Simulation summary

[DFT-r2SCAN] Be4B6O12Se [I-43m]: formation energy per atom = -2.60 eV per atom
[DFT-r2SCAN] Ti2Ta2O9 [Cmmm]: formation energy per atom = -3.18 eV per atom